First-principles data

When Ag2Sb2SeS5 in Cm is calculated with BLYP (remark: doubtful: it includes the strain energy of another functional's geometry), the formation enthalpy is 0.04 eV/atom.

We ran GGA-PBEsol on AlB4N5 in I-4 and found that its formation enthalpy is -1.24 eV/atom.

When NbW2Mo5 in I4/mmm is calculated with GGA-PBEsol, the formation enthalpy is -0.06 eV/atom.

We ran GGA-PBEsol on V4NbSi4 in I4/m and found that its formation enthalpy is -0.15 eV/atom.

We ran HSE on Zr2Ni2GeSi in P4mm (remark: doubtful: it includes the strain energy of another functional's geometry) and found that its formation enthalpy is -0.88 eV/atom.

When orthorhombic FeB4 is calculated with revTPSS (remark: doubtful: it includes the strain energy of another functional's geometry), the formation enthalpy is -0.20 eV/atom.

We ran WC on TaAlSn in Imma and found that its formation enthalpy is 0.11 eV/atom.

We ran PET-MAD-S 1.6 (machine-learned potential) on B20 RuGe in P2_13 and found that its formation enthalpy is -0.26 eV/atom.